First-principles data

* RhSi growth on the Si-terminated (011) surface of MnP-type RhSi (lattice parameters b < a < c) by thermal ALD with Rh(CH$_{2}$CHCH$_{2}$)$_{3}$ first and Si$_{2}$H$_{6}$ second, doses: 10 Pa for 2 s then 100 Pa for 10 s, with 5 s purges: a mean-field microkinetic model on optB88-vdW//rev-vdW-DF2 (worse than guessing on published processes) (remark: this model missed its lab check; growth from the precursor alone may be false; the precursor already loosens a ligand as it lands; the model has no sink for the precursor's carbon, so any that stays limits growth) lowest deposition temperature within the ALD window, scanned from 50 to 400 °C 225 °C
* thermal ALD of iridium from (ethylcyclopentadienyl)(1,3-cyclohexadiene)iridium(I) and NH$_{3}$ on Ir(111), doses: 10 Pa for 2 s then 100 Pa for 10 s, with 5 s purges, chd: 1,3-cyclohexadiene: a mean-field microkinetic model on optB88-vdW//rev-vdW-DF2 (worse than guessing on published processes) (remark: this model missed its lab check; the model has no sink for the precursor's carbon, so any that stays limits growth) lowest deposition temperature within the ALD window, scanned from 50 to 400 °C 400 °C